First-principles data

Al3P2As [P3m1], biaxially strained by +2.4% in the (0001) plane, cell otherwise fixed / DFT-PBE / average nearest-neighbor distance 2.425 Å / shortest As–neighbor distance in the first coordination shell 2.485 Å / first-shell As bond distance (max.) 2.497 Å
AlGa [R-3m], +1.5% shear, axes [1-100] and [0001] / DFT-PBE / average nearest-neighbor distance 2.914 Å / shortest Al–neighbor distance in the first coordination shell 2.914 Å / first-shell Al bond distance (max.) 2.950 Å
Nb2AsP [Cc], biaxially strained by +1.6% in the (001) plane, cell otherwise fixed / DFT-r2SCAN / average nearest-neighbor distance 2.584 Å / shortest Nb–neighbor distance in the first coordination shell 2.565 Å / first-shell Nb bond distance (max.) 2.675 Å
In3Bi [Fm-3m], on the lattice of Li3Bi / DFT-r2SCAN / average nearest-neighbor distance 2.893 Å / ⟨d⟩ from the In site to its 8 NNs 2.893 Å